Calculated properties

Calculations on an aluminum substitutional on zirconium in NaRhZrO4 [Imma, No. 74] with r2SCAN with HSE06 band edges (remark: further charges may be stable) yield a number of unpaired electrons in the 0 charge state of 1 and a number of unpaired electrons in the -1 charge state of 0.00.
With r2SCAN+rVV10 with HSE06 band edges, we obtain for sulfur on the selenium site in molybdenum sulfide selenide [P-6m2, No. 187] (in the growth that favours it most) a formation energy for EF in the middle of the band gap of -0.06 eV.
With DFT-HSE06, we obtain for a (100) slab of potassium dihydrogen phosphate [Fdd2, No. 43] (O-terminated, with HO beneath, from the bulk band edges) an EA of 1.2 eV.
Calculations on the (110) surface of Ba2AgMoO6 [C2/m] (ending in half a plane of Ag over BaO2) with DFT-r2SCAN yield a local moment on the silver atoms nearest the surface of 0.00 μ_B.
Calculations on molybdenum disulfide [P63/mmc, No. 194] with r2SCAN+rVV10 yield a single-layer electron affinity of 4.39 eV, a layer thickness z_max − z_min from atomic coordinates of 3.11 angstrom, a monolayer strain on release from the crystal of 0.0 %, an interlayer distance in the bulk crystal of 6.78 angstrom and a closest interlayer contact distance of 3.67 angstrom.
Calculations on the gallium–vacancy pair moving on the silicon sublattice in silicon carbide [F-43m, No. 216] (3C, 2- charge state, unpaired electrons: 3) with DFT-r2SCAN (remark: The lowest form has the vacancy as far from the guest as the definition allows, so they may repel, and be kept together only by the definition; If the spin changes on the way, to 1 unpaired electrons, the barrier in r2SCAN could be as low as 3.69 eV; If the spin changes on the way, to 1 unpaired electrons, the barrier in HSE06 could be as low as 3.60 eV) yield a migration barrier in all three dimensions of 3.84 eV and a maximum saddle-point energy of jumps in which the solute moves of 3.09 eV.
Calculations on a pair made of a zirconium substitutional on aluminum and a silicon substitutional on aluminum in α-alumina [R-3c, No. 167] with DFT-r2SCAN (remark: some electrons of Si_Al–Zr_Al(-3) may be the host's own; some electrons of Si_Al–Zr_Al(-4) may be the host's own) yield a transition level (3−/4−) above Ev of 7.02 eV.
With DFT-HSE06, we obtain for a configurationally random alloy of WS1.5Se0.5 [P63/mmc, No. 194] a calculated SOC-corrected band gap of 1.50 eV, a calculated direct band gap of 2.15 eV and a calculated band-gap bowing of -0.02 eV.
With r2SCAN with HSE06 band edges, we obtain for an aluminum vacancy in delafossite silver aluminate [R-3m, No. 166] (in equilibrium with the phases into which the crystal would decompose) (remark: further charges may be stable) an energy of formation for net charge +1 with the electron chemical potential at the VBM of 6.47 eV, an energy of formation for net charge -2 with the electron chemical potential at the VBM of 7.15 eV and an energy of formation for net charge -3 with the electron chemical potential at the VBM of 8.53 eV.
With DFT-r2SCAN, we obtain for the (110) surface of Gd2US5 [Pnma] (ending in S over 2 S, from the bulk band edges) an ionization potential of 4.8 eV.
With r2SCAN with HSE06 band edges, we obtain for a fluorine vacancy in Na5Hf2F13 [C2/m, No. 12] (site 8j at 0.13 0.27 0.93) (remark: further charges may be stable) a donor level (+/0) above Ev of 7.35 eV, a donor level (+/0) below Ec of 1.68 eV, an acceptor level (0/−) above Ev of 8.39 eV and an acceptor level (0/−) below Ec of 0.63 eV.
With DFT-HSE06, we obtain for an antimony substitutional on tin in Ag2SnTeSe2 [Cmc21, No. 36] a donor level (+/0) above Ev of 0.40 eV, a donor level (+/0) below Ec of 0.34 eV, an acceptor level (0/−) above Ev of 0.49 eV and an acceptor level (0/−) below Ec of 0.25 eV.